Calculated properties

When CuNi8Co4 (space group C2/m) is calculated with r²SCAN, the average volume of cobalt atoms by Bader partitioning is 10.5 Å³, the average volume of nickel atoms by Bader partitioning is 10.8 Å³ and the average volume of copper atoms by Bader partitioning is 10.7 Å³.

We ran r2SCAN+U on CrMgO3 (space group Pnma) and found that its depth of the other spin channel's band edge below the valence band maximum is 0.95 eV and its CBM offset between the two spin channels is 1.43 eV.